rev-vdW-DF2 run on Pb7SiC8 in P3m1 finished: average volume per atom = 17.5 Å^3/atom